{"formula": "Nb3Al2C", "sg": "P4132", "xc": "MS1", "formation energy [eV per atom]": -0.50}
{"formula": "Co3Pd2", "sg": "P6_3/mmc", "xc": "AM05", "formation energy [eV per atom]": 0.10}
{"formula": "CsLiCu2Br4", "sg": "I222", "xc": "DFT (r2SCAN)", "formation energy [eV per atom]": -1.22}
{"formula": "Mo3W", "sg": "Fm-3m", "xc": "RPA@r²SCAN", "formation energy [eV per atom]": 0.00}
{"formula": "Cs2KRbMg2Cd2Sb4", "sg": "Fmm2", "xc": "MACE-MPA-0 (machine-learned potential)", "formation energy [eV per atom]": -0.49}
{"formula": "Ge4Si", "sg": "C2/m", "xc": "LAK", "remark": "doubtful: it includes the strain energy of another functional's geometry", "formation energy [eV per atom]": 0.03}
{"formula": "Ta4Cr3C7", "sg": "R3", "xc": "optB86b-vdW", "remark": "doubtful: it includes the strain energy of another functional's geometry", "formation energy [eV per atom]": -0.31}
{"formula": "K2Pd3Se4", "sg": "Fmmm", "xc": "SevenNet-0 (machine-learned potential)", "formation energy [eV per atom]": -0.73}
{"formula": "MgCd2ZnS4", "sg": "R3m", "xc": "DFT (PBEsol)", "formation energy [eV per atom]": -0.86}
{"formula": "CoPd4Al5", "sg": "P4/mmm", "xc": "hybrid DFT (HSE06)", "remark": "doubtful: it includes the strain energy of another functional's geometry", "formation energy [eV per atom]": -0.94}
{"formula": "Mg3CdZn2Te3S3", "sg": "Pm", "xc": "DFT (PBEsol)", "formation energy [eV per atom]": -0.78}
{"formula": "Zr2TaSe6", "sg": "R-3", "xc": "MS-B86bl", "remark": "doubtful: it includes the strain energy of another functional's geometry", "formation energy [eV per atom]": -1.09}
{"formula": "Sc2Pt2Ga", "sg": "Immm", "xc": "hybrid DFT (HSE06)", "remark": "doubtful: it includes the strain energy of another functional's geometry", "formation energy [eV per atom]": -1.24}
{"formula": "V5Se3S", "sg": "Cm", "xc": "MACE-MPA-0 (machine-learned potential)", "formation energy [eV per atom]": -0.68}
{"formula": "LuVO3", "sg": "Pnma", "xc": "DFT (PBEsol)", "formation energy [eV per atom]": -2.97}
{"formula": "K2Mg2CuAgSe4", "sg": "P-1", "xc": "DFT (PBEsol)", "formation energy [eV per atom]": -0.88}
{"formula": "TiCo2Ni3Al4", "sg": "P4mm", "xc": "vdW-DF2", "remark": "doubtful: it includes the strain energy of another functional's geometry", "formation energy [eV per atom]": -0.55}
{"formula": "TiNi3Zn2", "sg": "P4/mmm", "xc": "MACE-MPA-0 (machine-learned potential)", "formation energy [eV per atom]": -0.30}
{"formula": "V5S4", "sg": "I4/m", "xc": "hybrid DFT (HSE06)", "remark": "doubtful: it includes the strain energy of another functional's geometry", "formation energy [eV per atom]": -1.07}
{"formula": "Al8AsP3Sb4", "sg": "C2", "xc": "DFT (PBEsol)", "formation energy [eV per atom]": -0.30}
{"formula": "Mg2HgZnTe4", "sg": "P3m1", "xc": "DFT (PBEsol)", "formation energy [eV per atom]": -0.51}
{"formula": "Zr2Ni3Ir", "sg": "R-3m", "xc": "DFT (PBEsol)", "formation energy [eV per atom]": -0.58}
{"formula": "Hf5Zn", "sg": "P4/mmm", "xc": "DFT (PBEsol)", "formation energy [eV per atom]": -0.05}
{"formula": "Pd5Au4Bi", "sg": "P4/mmm", "xc": "SevenNet-l3i5 (machine-learned potential)", "formation energy [eV per atom]": -0.10}
{"formula": "Ta3W3Mo", "sg": "R3m", "xc": "MACE-MPA-0 (machine-learned potential)", "formation energy [eV per atom]": -0.09}
{"formula": "CaPbCu2As2F2", "sg": "Imma", "xc": "MS-PBEl", "remark": "doubtful: it includes the strain energy of another functional's geometry", "formation energy [eV per atom]": -1.23}
{"formula": "Heusler ScCu2Ga", "sg": "Fm-3m", "xc": "hybrid DFT (HSE06)", "remark": "doubtful: it includes the strain energy of another functional's geometry", "formation energy [eV per atom]": -0.43}
{"formula": "TaTe4", "sg": "P4/mcc", "xc": "DFT (PBEsol)", "formation energy [eV per atom]": -0.27}
{"formula": "RuRh", "sg": "P-3m1", "xc": "r²SCAN+SOC", "remark": "doubtful: it includes the strain energy of another functional's geometry", "formation energy [eV per atom]": -0.01}
{"formula": "Zr6In4AlGa", "sg": "I4/mmm", "xc": "r²SCAN+SOC", "formation energy [eV per atom]": -0.47}
{"formula": "RbCaBrI2", "sg": "P2_1/m", "xc": "r²SCAN+SOC", "remark": "doubtful: it includes the strain energy of another functional's geometry", "formation energy [eV per atom]": -2.04}
{"formula": "Ti3Fe3AsP2", "sg": "P-62m", "xc": "MACE-MPA-0 (machine-learned potential)", "formation energy [eV per atom]": -0.92}